Calculated properties

compound	symmetry	case	observed	functional	theoretical E<sub>g</sub> [eV]
monoclinic ordered AlP<sub>0.75</sub>As<sub>0.25</sub>	Pm, no. 6	+0.75% biaxial strain in the (100) plane	-	HSE06@PBE	2.14
2H-CuInO<sub>2</sub>	P6<sub>3</sub>/mmc, no. 194	-	-	GW (G0W0@PBE)	1.31
cubic MnO<sub>2</sub>	Fm-3m, no. 225	-	MnO2 (β, P42/mnm): band gap = 0.26 eV	HSE06	0.00
monoclinic BAlSbAs	Pm, no. 6	Pm order with 50% unlike pairs	-	r²SCAN	0.00
trigonal CsLiSO	P3m1, no. 156	-	-	GW (G0W0@PBE)	2.44
monoclinic MgHfSi<sub>2</sub>O<sub>7</sub>	C2, no. 5	-1.2% biaxial strain in the (010) plane	-	r2SCAN+D3(BJ)-ATM	5.46
Ni4Pt2RuCo	Pmmm, orthorhombic	-	-	LDA	0.00
rhombohedral ordered AlP<sub>0.875</sub>As<sub>0.125</sub>	R3m, no. 160	-1.5% biaxial strain in the (0001) plane	-	PBE	1.11
tetragonal Fe<sub>3</sub>Co<sub>2</sub>Ni	P4/mmm, no. 123	-1% biaxial strain in the (100) plane	-	PBE	0.00
hexagonal Lu<sub>3</sub>Sc<sub>5</sub>Se	P-62m, no. 189	-	-	r²SCAN	0.00
AuNiO2	P-4m2	-	-	WC	0.00
orthorhombic ZrO<sub>2</sub>	Pca2<sub>1</sub>, no. 29	-	ZrO2 (phase not stated): band gap = 5.8 eV (gate oxide)	r²SCAN	4.40
orthorhombic LuGaPAs	Pmm2, no. 25	-1.6% biaxial strain in the (010) plane	-	PBE0@PBE	1.54
tetragonal Zr<sub>2</sub>Si	I4/mcm, no. 140	-	band gap = 0 eV (tetragonal, metallic, no gap)	r²SCAN	0.00
CdZnTe2	P3m1	-	-	PBE	0.61
cubic GaSb	-	-0.8% uniaxial strain along [001]	unstrained GaSb (F-43m): band gap = 0.73 eV (298 K)	GW (G0W0@PBE)	0.96
orthorhombic MnGeS<sub>2</sub>	Pmmm, no. 47	-	-	PBEsol	0.00
CdO	Fm-3m	+0.8% uniaxial strain along [110]	unstrained CdO (rocksalt, Fm-3m): band gap = 0.84 eV (300 K, indirect)	PBE	0.00
B2 MgSc	Pm-3m	on the lattice of MgLu	-	PBEsol	0.00
α-quartz SiO<sub>2</sub>	-	-3% biaxial strain in the (0001) plane, other dimensions held	unstrained SiO2 (quartz, P3121): band gap = 9.0 eV (approximate)	HSE06	7.87
trigonal ZrS<sub>2</sub>	P-3m1, no. 164	-1% biaxial strain in the (0001) plane	unstrained ZrS2 (P-3m1): band gap = 1.7 eV	LDA	0.47
trigonal ordered Sn<sub>0.2</sub>Si<sub>0.8</sub>C	P3m1, no. 156	-	-	GFN1-xTB (tight binding)	2.03
triclinic TiSi<sub>2</sub>GeO<sub>8</sub>	P-1, no. 2	at 8 GPa	-	PBE0	4.31
trigonal ordered GaTe<sub>0.25</sub>Se<sub>0.625</sub>S<sub>0.125</sub>	P3m1, no. 156	-	-	HSE06@PBE	0.98
monoclinic Y<sub>2</sub>GeSiO<sub>7</sub>	Cm, no. 8	on the lattice of La2GeSiO7	-	revPBE	3.86
Sc2S2Se	I-4m2	-	-	LDA	0.28
CaCN2	R-3m	+4.5% shear strain between [0001] and [1-100]	-	HSE06@PBE	4.76
Cu2InGaO4	P-3m1	+2% uniaxial strain along [0001]	-	GW (G0W0@PBEsol)	1.43
α-Sn<sub>2</sub>P<sub>2</sub>O<sub>7</sub>	-	+1.5% biaxial strain in the (001) plane	-	PBEsol	3.27
tetragonal Ge<sub>2</sub>CO<sub>2</sub>	I-4m2, no. 119	-2.4% biaxial strain in the (001) plane	-	HSE06@PBE	2.88
TiWGe	P-62m	-	-	WC	0.00
trigonal Li<sub>2</sub>PdC<sub>2</sub>	P-3m1, no. 164	-	-	r²SCAN	0.00